Calculated properties

| crystal | symmetry | system | method | remark | overall ΔE per removed atom [eV] |
|---|---|---|---|---|---|
| LaF3(0001) | - | reaction La* + 3 F* + Sn(acac)2(g) → La vacancy + LaF2(acac)(g) + SnF(acac)(g) at a top La atom (originally bonded to 9 F), A = 1.33 nm² per surface cell | RPBE//r²SCAN+rVV10 | r2SCAN+rVV10 missed its lab check on which materials etch | 2.24 |
| amorphous HfO2 (6.7 F nm⁻²) | - | reaction Hf* + 4 F* + PMe3(g) → Hf vacancy + HfF4(PMe3)(g) at a top Hf atom (originally bonded to 5 F and 1 O), A = 1.19 nm² per surface cell | rev-vdW-DF2//r²SCAN+rVV10 | not checked against measurements; one patch of a glass that a learned potential made; the surface is metastable, as it has a lower form | 2.55 |
| HfF4(100) | - | reaction Hf* + 4 F* + 4 HI(g) → Hf vacancy + HfI4(g) + 4 HF(g) at a top Hf atom (originally bonded to 6 F), A = 1.52 nm² per surface cell | RPBE//r²SCAN+rVV10 | r2SCAN+rVV10 missed its lab check on which materials etch | 2.28 |
| bulk HfF4 | C2/c | etch reaction HfF4(s) + H2(g) → HfHF3(g) + HF(g) | HSE06-D3(BJ)//r²SCAN+rVV10 | only r2SCAN+rVV10 has a lab check's verdict | 4.34 |
| bulk Ir | Fm-3m | etch reaction Ir(s) + Hhfac(g) → Ir(hfac)(g) + 0.5 H2(g) | RPBE//r²SCAN+rVV10 | only r2SCAN+rVV10 has a lab check's verdict | 4.80 |
| fluorinated anatase TiO2(101), with 10.3 F per nm² | - | reaction Ti* + 4 F* + Sn(acac)2(g) → Ti vacancy + TiF3(acac)(g) + SnF(acac)(g) at a top Ti atom (originally bonded to 4 O and 2 F), A = 1.16 nm² per surface cell | r²SCAN+rVV10 | this method missed its lab check on which materials etch | 3.33 |
| solid SnF4 | I4/mmm | etch reaction SnF4(s) + PMe3(g) → SnF4(PMe3)(g) | r²SCAN+rVV10 | - | 0.54 |
| solid MnCl2 | R-3m | etch reaction MnCl2(s) + CO(g) → MnCl2(CO)(g) | ωB97M-V//r²SCAN+rVV10 | only r2SCAN+rVV10 has a lab check's verdict | 2.15 |
| fluorinated m-ZrO2(-111), F areal density 18.0 × 10¹⁴ cm⁻² | - | reaction Zr* + 4 F* + 3 CH3OH(g) → Zr vacancy + ZrF(OCH3)3(g) + 3 HF(g) at a top Zr atom (originally bonded to already come out onto the surface, 6.4 Å from its site, and has 6 F), 1.33 nm² supercell with the surface rebuilt | rev-vdW-DF2//r²SCAN+rVV10 | r2SCAN+rVV10 missed its lab check on which materials etch; the surface has many rebuilt forms, and lower ones may exist; the surface is metastable, as it has a lower form | 3.27 |
| α-AlF3(01-12) at its fivefold site | - | reaction Al* + 3 F* + TMEDA(g) → Al vacancy + AlF3(TMEDA)(g) (TMEDA = tetramethylethylenediamine) at a top Al atom (originally bonded to 5 F), 1.92 nm² cell | rev-vdW-DF2//r²SCAN+rVV10 | not checked against measurements | 2.77 |
| CoCl2(10-14) | - | reaction Co* + 2 Cl* + 2 CH3OH(g) → Co vacancy + Co(OCH3)2(g) + 2 HCl(g) at a top Co atom (originally bonded to 5 Cl), A = 1.49 nm² per surface cell | rev-vdW-DF2//r²SCAN+rVV10 | r2SCAN+rVV10 missed its lab check on which materials etch | 3.33 |
| solid SnO2 | P42/mnm | etch reaction SnO2(s) + 4 Hacac(g) → Sn(acac)4(g) + 2 H2O(g) | RPBE//r²SCAN+rVV10 | only r2SCAN+rVV10 has a lab check's verdict | 1.73 |
| Cu bulk | Fm-3m | etch reaction Cu(s) + Hhfac(g) → Cu(hfac)(g) + 0.5 H2(g) | RPBE//r²SCAN+rVV10 | only r2SCAN+rVV10 has a lab check's verdict | 1.74 |
| β-phase ZrF4(-111) | - | reaction Zr* + 4 F* + Hacac(g) → Zr vacancy + ZrF3(acac)(g) + HF(g) at a top Zr atom (originally bonded to 6 F), A = 1.80 nm² per surface cell | ωB97M-V//r²SCAN+rVV10 | r2SCAN+rVV10 missed its lab check on which materials etch | 2.44 |
| YF3(010) | - | reaction Y* + 3 F* + 3 C2H6(g) → Y vacancy + Y(C2H5)3(g) + 3 HF(g) at a top Y atom (originally bonded to 8 F), 1.66 nm² cell | rev-vdW-DF2//r²SCAN+rVV10 | r2SCAN+rVV10 missed its lab check on which materials etch | 13.64 |
| ScF3(100) (5-fold-coordinated site) | - | reaction Sc* + 3 F* + 2 Hacac(g) → Sc vacancy + ScF(acac)2(g) + 2 HF(g) at a top Sc atom (originally bonded to 5 F), A = 1.62 nm² per surface cell | RPBE//r²SCAN+rVV10 | r2SCAN+rVV10 missed its lab check on which materials etch; the vacancy's form may be peculiar to r2SCAN+rVV10 | 3.98 |
| bare hexagonal La2O3(0001) | - | reaction La* + 3 HCl(g) + 2 PMe3(g) → La vacancy holding 3 H + LaCl3(PMe3)2(g) at a top La atom (originally bonded to 6 O), 1.20 nm² cell | r²SCAN+rVV10 | not checked against measurements; the last uptake includes an O atom's return to its site | -3.25 |
| GaF3(01-12) (5-fold-coordinated site) | - | reaction Ga* + 3 F* + 3 HI(g) → Ga vacancy + GaI3(g) + 3 HF(g) at a top Ga atom (originally bonded to 5 F), A = 2.01 nm² per surface cell | rev-vdW-DF2//r²SCAN+rVV10 | r2SCAN+rVV10 missed its lab check on which materials etch | 2.03 |
| AlOF in the amorphous phase | - | reaction Al* + 3 F* + 3 HBr(g) → Al vacancy + AlBr3(g) + 3 HF(g) at a top Al atom (originally bonded to 4 F and 2 O), 1.39 nm² supercell with the surface rebuilt | HSE06-D3(BJ)//r²SCAN+rVV10 | r2SCAN+rVV10 missed its lab check on which materials etch; one site of one small amorphous model | 5.66 |
| solid In2O3 | Ia-3 | etch reaction 1/2 In2O3(s) + 3 HCl(g) + CH3CN(g) → InCl3(CH3CN)(g) + 1.5 H2O(g) | r²SCAN+rVV10 | the last uptake includes an O atom's return to its site | -1.04 |
| amorphous Al2O3 (7.2 F nm⁻²) | - | reaction Al* + 3 F* + 3 HCOOH(g) → Al vacancy + Al(HCOO)3(g) + 3 HF(g) at a top Al atom (originally bonded to 2 O and 2 F), A = 1.11 nm² per surface cell | RPBE//r²SCAN+rVV10 | r2SCAN+rVV10 missed its lab check on which materials etch; one patch of a glass that a learned potential made; the surface is metastable, as it has a lower form | 2.13 |
| solid InF3 | R-3c | etch reaction InF3(s) + 2 HI(g) → InFI2(g) + 2 HF(g) | rev-vdW-DF2//r²SCAN+rVV10 | only r2SCAN+rVV10 has a lab check's verdict | 1.01 |
| solid NiCl2 | R-3m | etch reaction NiCl2(s) + CH3COOH(g) → NiCl(CH3COO)(g) + HCl(g) | RPBE//r²SCAN+rVV10 | only r2SCAN+rVV10 has a lab check's verdict | 1.28 |
| solid Cu2O | Pn-3m | etch reaction 1/2 Cu2O(s) + CH3OH(g) → Cu(OCH3)(g) + 0.5 H2O(g) | RPBE//r²SCAN+rVV10 | only r2SCAN+rVV10 has a lab check's verdict | 2.14 |
| CuCl2(001) | - | reaction Cu* + 2 Cl* + N2H4(g) → Cu vacancy + CuCl2(N2H4)(g) at a top Cu atom (originally bonded to 4 Cl), A = 1.67 nm² per surface cell | RPBE//r²SCAN+rVV10 | not checked against measurements; a lower magnetic state may exist; its electronic state is in doubt | 0.28 |
| solid CaF2 | Fm-3m | etch reaction CaF2(s) + HBr(g) → CaFBr(g) + HF(g) | RPBE//r²SCAN+rVV10 | only r2SCAN+rVV10 has a lab check's verdict | 2.89 |
| MgCl2(10-14) | - | reaction Mg* + 2 Cl* + 2 N2H4(g) → Mg vacancy + MgCl2(N2H4)2(g) at a top Mg atom (originally bonded to 5 Cl), A = 1.56 nm² per surface cell | r²SCAN+rVV10 | not checked against measurements | 0.60 |
| Co(0001) with one atom added on the surface | - | reaction Co* + 2 H(Me2amd)(g) → Co(Me2amd)2(g) + H2(g) (Me2amd = N,N'-dimethylacetamidinate) at the added Co atom (originally bonded to 3 Co), A = 1.31 nm² per surface cell | RPBE//r²SCAN+rVV10 | not checked against measurements; another spin state is close in energy | 0.75 |
| ZnF2(110) with one added ZnF2 unit | - | reaction Zn* + 2 F* + 2 HCl(g) → ZnCl2(g) + 2 HF(g) at the added Zn atom (originally bonded to 5 F), 1.65 nm² cell | HSE06-D3(BJ)//r²SCAN+rVV10 | r2SCAN+rVV10 missed its lab check on which materials etch | 0.70 |
| fluorinated hexagonal wurtzite (P6_3mc) ZnO(10-10) with 11.9 F/nm² | - | reaction Zn* + 2 F* + N2H4(g) → Zn vacancy + ZnF2(N2H4)(g) at a top Zn atom (originally bonded to 4 F and 1 O), A = 1.34 nm² per surface cell | RPBE//r²SCAN+rVV10 | not checked against measurements; the surface is metastable, as it has a lower form | 0.71 |
| MgF2(110) | - | reaction Mg* + 2 F* + 2 H2(g) → Mg vacancy + MgH2(g) + 2 HF(g) at a top Mg atom (originally bonded to 5 F), A = 1.58 nm² per surface cell | ωB97M-V//r²SCAN+rVV10 | r2SCAN+rVV10 missed its lab check on which materials etch | 9.22 |
| fluorinated monoclinic ZrO2(-111), with 18.0 F per nm² | - | reaction Zr* + 4 F* + TMEDA(g) → Zr vacancy + ZrF4(TMEDA)(g) (TMEDA = tetramethylethylenediamine) at a top Zr atom (originally bonded to already come out onto the surface, 6.4 Å from its site, and has 6 F), in a rebuilt form of the surface, 1.33 nm² cell | r²SCAN+rVV10 | not checked against measurements; the surface has many rebuilt forms, and lower ones may exist; the surface is metastable, as it has a lower form | 0.49 |